Computed values

At the r2SCAN+rVV10 level, the etch step (*Si)SiF3 + HF(g) + H2O(g) → *SiH + H2O(g) + SiF4(g) (HF breaking the last Si-Si back bond, with H2O as the proton's relay; once the site has reacted with 2 HF) on (2×1) Si(100) with H on every dimer atom, one each (cell area 1.18 nm²) shows a lower bound on the imaginary frequency of the transition state of 83 cm^-1.
According to scalar-relativistic LDA, an isolated system of one neutral calcium atom and one neutral zinc atom (lowest electronic state found, head-on collision, vs. center-of-mass energy) (remark: not checked against measurements) has a closest-approach distance at 1000 eV of 0.516 angstrom and a closest-approach distance at 3000 eV of 0.3477 angstrom.
At the r2SCAN+rVV10 level, an F atom (bonded to C; one of 2 alike) of intact adsorbed CHF3 on bare (0001) surface of α-Al$_{2}$O$_{3}$ (coverage = 0.73/nm2) shows a d_F-C of 1.31 angstrom and a height above the topmost non-hydrogen atom of the adsorbate-free surface of 2.8 angstrom.
According to r2SCAN-D4//ωB97X-D3(BJ), an intermediate of the gas-phase ligand exchange NbBr5 + BH3 → NbHBr4 + BH2Br (singlet, with both the old and the new bonds) (remark: not checked against measurements) has a H − H(separated reactants) at 298 K of -79.1 kJ/mol.
According to ωB97M-V//ωB97X-D3(BJ), the gas-phase protolysis WH2Cp2 + HCOOH → WH2(HCOO)Cp + CpH (remark: this method missed its lab check on transition metals' reaction enthalpies) has a reaction enthalpy ΔH$_{r}$ (298 K) of 139.4 kJ/mol, a reaction free energy ΔG at 100 °C and 1 bar of 127.7 kJ/mol, a reaction free energy ΔG at 200 °C and 1 bar of 124.6 kJ/mol, a reaction free energy ΔG at 300 °C and 1 bar of 121.5 kJ/mol and a reaction free energy ΔG at 400 °C and 1 bar of 118.4 kJ/mol.
According to r²SCAN, a boron-on-silicon substitution (B$_{Si}$) in titanium disilicide (Cmcm) (Si 4c site with nearest-neighbor Si at 2.38 Å) has a ΔV$_{rel}$, 216-site supercell of -7.1 Å^3, a shortest defect–Si distance of 2.07 angstrom, an off-centre displacement of the B defect atom from its site of 0.31 angstrom and a Bader charge on the B point-defect atom of -1.60 e.
At the rev-vdW-DF2 level, CN adlayer on Si-terminated Mo$_{5}$Si$_{3}$(110) (A = 1.01 nm²) (remark: the surface itself rearranges; at best metastable in rev-vdW-DF2; lies above a mixture of thinner and denser layers in rev-vdW-DF2) shows a work function at a coverage of 11.9 per nm² of 8.37 eV and a layer-averaged Bader charge of the adsorbates at a surface density of 11.9 nm⁻² of -0.93 e.
At the HSE06 level, interstitial H in monoclinic ZrO2 (P21/c) (charge 0, spin 1/2, about C1 symmetry, nucleus: Zr with 7 O at 2.05 to 2.29 Å, 3.32 Å from the atom with the most spin) (remark: hardly checked against measurements for such a metal; this charge is never the stable one; much of the isotropic part may be the PAW potential's error; the isotropic part is numerically unsure by about 3 MHz; the orbital term is left out, and may be large; the isotropic part lacks core polarization) shows a ⁹¹Zr Fermi contact term A$_{iso}$ of 9.10 MHz.
At the CCSD(T)//ωB97X-D3(BJ) level, the gas-phase ion-pair formation e⁻ + AlH3(C2H4) → AlH2(C2H4)⁺ + H⁻ + e⁻ (remark: not checked against measurements) shows a thermochemical reaction threshold ΔE(0 K) of 8.96 eV.
At the r2SCAN+rVV10 level, (001)-oriented polar orthorhombic HfO$_{2}$ (space group Pca2_1) between short-circuited (110)-oriented vanadium electrodes (8-cation-plane slab, vanadium in the bcc structure strained in plane to fit the ferroelectric, abrupt interfaces, no domain walls, polarization taken relative to the cubic CaF2-type phase) (remark: not checked against measurements) shows a P$_{⊥}$ (E = 0, mid-film structure, vs. cubic fluorite) of 52.1 μC/cm2, a mid-film electric displacement of 51.1 μC/cm2, an out-of-plane strain at the film centre with respect to bulk constrained to the same in-plane lattice of 0.1 % and a mean out-of-plane polar shift between the cation and anion sublattices in the bulk of 0.29 angstrom.
According to r2SCAN+rVV10, wurtzite AlN co-doped with Sr (25% of cation sites) and Ti (25% of cation sites) (unstressed single-domain crystal, disorder represented by a single Al$_{24}$Sr$_{12}$Ti$_{12}$N$_{48}$ quasirandom cell) (remark: not checked against measurements) has a piezoelectric stress constant e33 of 1.50 C/m2, a piezoelectric stress constant e31 of -0.29 C/m2, a piezoelectric stress constant e15 of -0.28 C/m2 and an e31,f of -1.05 C/m2.
According to r²SCAN, an O atom (neighbours Ga at 1.88 Å (which has 4 O), Ga at 1.89 Å (4 O), Ga at 2.30 Å (4 O); 5.26 Å from the defect) at an O vacancy holding one H (charge 0; as H on metal; the missing O was bonded to 1 Ga and 3 Zn; nearest metals Zn at 1.5 Å, Ga at 2.1 Å, Zn at 2.6 Å, Zn at 3.1 Å and Ga at 3.2 Å) in non-crystalline In–Ga–Zn oxide with [In]:[Ga]:[Zn] = 1:3:6 (remark: not checked against measurements; a learned potential made the glass; this form is never the stable one in HSE06) has a ¹⁷O a$_{iso}$ of -73.0 MHz, a smallest-magnitude ¹⁷O A-tensor principal component of -57.0 MHz, a ¹⁷O hyperfine coupling A$_{yy}$ (intermediate-magnitude principal value) of -57.0 MHz and a largest-magnitude principal value of the ¹⁷O hyperfine tensor of -106 MHz.